DFT results

PBEsol predicts that Ni2CuGa (P4/mmm) (on the lattice of Ni2CuSn) has an elastic Debye temperature of 353.3 K.

SevenNet-0 (machine-learned potential) gives PtNiGeSi (Pm, #6) a volume of 14.4 Å³/atom.